compound	space group	case	method	V/N [Å3/atom]
Co3Pt2Mn2	I4/mmm	-	PET-OMat-S (machine-learned potential)	12
RuNbO4	Cmmm, No. 65	-	MACE-MPA-0 (machine-learned potential)	12
SD-Li2PNO2	-	(010) in-plane biaxial strain of +3%	DFT (r2SCAN)	10
NiMo	P-6m2, No. 187	-	DFT (PBEsol)	13
In6TeSe2S3	Cm, No. 8	-2.4% uniaxial strain parallel to [100]	PBE+D3(BJ)	29
MnFe2CoB2	Cm, No. 8	-	PET-OMat-S (machine-learned potential)	9
MnFe3Ni12	P4/mmm	-	DFT (PBEsol)	11
Pt4S3Se5	P3m1, No. 156	(0001) in-plane biaxial strain of +2.4%	rev-vdW-DF2	20